| Crystal | Space group | Case | Theory | Result |
|---|---|---|---|---|
| cubic Ir-Co-Ga compound IrCo2Ga | F-43m, no. 216 | Mn_Co defect (next to 4 Co and 4 Ir), 25% Mn doping | r2SCAN meta-GGA | density of states within about 0.4 eV of the Fermi energy 0.472 states/eV per atom; spin polarisation of the electronic states near the Fermi level -19.29 %; total magnetic moment per cell 8.732 Bohr magnetons; maximum atom-resolved spin moment 3.452 Bohr magnetons |
| orthorhombic Ti-Hf-In compound Ti6HfIn | Amm2, no. 38 | - | LAK | density of states within about 0.4 eV of the Fermi energy 0.979 states/eV per atom |
| trigonal SnGe3C2 | P3m1, no. 156 | neutral Vac_C defect (next to 1 Ge and 3 Sn), calculated in a cell of 24 atoms | HSE06 hybrid DFT | density of states within about 0.4 eV of the Fermi energy 0.198 states/eV per atom |
| tetragonal Nb-Cu-Rh compound Nb16CuRh15 | I4/mmm, no. 139 | - | HSE06 hybrid DFT | density of states within about 0.4 eV of the Fermi energy 0.700 states/eV per atom |
| orthorhombic La-Pt-Zn compound LaPt4Zn | Cmmm, no. 65 | Li_Zn defect, 1 in every 6 substituted | HSE06 hybrid DFT | density of states within about 0.4 eV of the Fermi energy 0.330 states/eV per atom |
| NiAs-type TiS | - | Se_S defect, 12.5% Se doping | DFT-LDA | density of states within about 0.4 eV of the Fermi energy 0.556 states/eV per atom |
| Ru4Co5Ir3 | C2 | - | GGA-PBEsol | density of states within about 0.4 eV of the Fermi energy 1.246 states/eV per atom; RuCo2–RuIr2 mixing energy (Immm endmembers as reference) -5.519 meV per atom |
| rhombohedral vanadium palladium carbide (V2Pd2C) | R-3m, no. 166 | - | r2SCAN+SOC | density of states within about 0.4 eV of the Fermi energy 0.856 states/eV per atom |
| tetragonal niobium aluminum carbide (NbAlC) | P4/nmm, no. 129 | neutral Vac_Nb defect, calculated in a cell of 48 atoms | GGA-PBEsol | density of states within about 0.4 eV of the Fermi energy 0.396 states/eV per atom |
| tetragonal titanium molybdenum antimonide (Ti2MoSb) | P4/mmm, no. 123 | Zr_Ti defect, 1 in every 16 substituted | OFR2 | density of states within about 0.4 eV of the Fermi energy 0.688 states/eV per atom |
| Hf2Au8Zn | C2/m | neutral Au-on-Hf antisite, 33-atom cell | vdW-DF3-opt1 | density of states within about 0.4 eV of the Fermi energy 0.323 states/eV per atom |
| monoclinic Te6AsP7 | Pm, no. 6 | - | DFT-LDA | density of states within about 0.4 eV of the Fermi energy 0.244 states/eV per atom |
| tetragonal Nb-Rh-Co compound Nb2RhCo2 | P4/mbm, no. 127 | neutral Vac_Co defect, calculated in a cell of 30 atoms | GGA-PBEsol | density of states within about 0.4 eV of the Fermi energy 0.939 states/eV per atom |
| A15 W | - | - | optB86b-vdW | density of states within about 0.4 eV of the Fermi energy 0.434 states/eV per atom |
| filled skutterudite Co4SnSb12 | - | - | optB88-vdW | density of states within about 0.4 eV of the Fermi energy 0.386 states/eV per atom |
| hexagonal tantalum tungsten molybdenum phosphide (TaWMoP3) | P-6m2, no. 187 | Cr_Mo defect, 1 in every 6 substituted | SOGGA | density of states within about 0.4 eV of the Fermi energy 0.446 states/eV per atom |